DFT results

1. NiAl₁₋ₓScₓ (x = 0.5) (No. 221), configurationally random alloy: DFT (r2SCAN) mixing energy 24.5 meV/atom, interaction parameter 0.196 eV per shared site, density 5.76 g/cm³, volume above Vegard's law 0.6 %
2. Al0.117Ga0.883N (P63mc), random alloy: DFT (r2SCAN) mixing energy 1.6 meV/atom, interaction parameter 0.031 eV per shared site, density 5.81 g/cm³, volume above Vegard's law 0.0 %
3. Co₂FeAl₀.₂₅Si₀.₇₅ (No. 225), configurationally random alloy: DFT (r2SCAN) mixing energy -14.1 meV/atom, interaction parameter -0.300 eV per shared site, net spin moment 1.44 μB/atom, density 7.57 g/cm³, volume above Vegard's law -0.1 %
4. (BaₓSr₁₋ₓ)₂In₂O₅ (x = 0.75) (No. 46), configurationally random alloy: DFT (r2SCAN) mixing energy 2.8 meV/atom, interaction parameter 0.068 eV per shared site, density 6.19 g/cm³, volume above Vegard's law 0.1 %
5. Ge0.867Zn0.133Te (R3m), random alloy: r2SCAN+rVV10 mixing energy 3.8 meV/atom, interaction parameter 0.066 eV per shared site, density 6.07 g/cm³, volume above Vegard's law -1.1 %
6. BₓGa₁₋ₓN (x = 0.75) (No. 194), configurationally random alloy: r2SCAN+rVV10 (remark: The cell didn't keep the structure that is given, since its atoms moved up to 1.3 Å from their sites, so its values are those of a distorted form) mixing energy 191.5 meV/atom, interaction parameter 2.042 eV per shared site, density 3.28 g/cm³, volume above Vegard's law 4.5 %
7. SiₓNb₁₋ₓC (x = 0.967) (No. 216), configurationally random alloy: DFT (r2SCAN) mixing energy 48.1 meV/atom, interaction parameter 2.987 eV per shared site, net spin moment 0.01 μB/atom, density 3.35 g/cm³, volume above Vegard's law 0.2 %
8. Cu2Hg0.25Co0.75SnS4 (I-42m), random alloy: DFT (r2SCAN) mixing energy 4.2 meV/atom, interaction parameter 0.181 eV per shared site, net spin moment 0.00 μB/atom, density 4.90 g/cm³, volume above Vegard's law -0.1 %